Calculated properties

crystal	space group	case	method	electrical resistivity at 300 K [uOhm cm]
WIr2Ga	P4/mmm	on the lattice of TaIr2Ga	DFT-PBEsol	9.6
orthorhombic Ag1 In1 Zr2	Cmmm, No. 65	-	DFT-r2SCAN	24.8